Calculated properties

When orthorhombic antimony selenide is calculated with DFT (LDA), the computed largest eigenvalue gap in the neighborhood of the Fermi level is 0.774 eV and the computed highest occupied to lowest unoccupied eigenvalue gap is 0.774 eV. In the lab, it shows a band gap of 1.2 eV (300 K).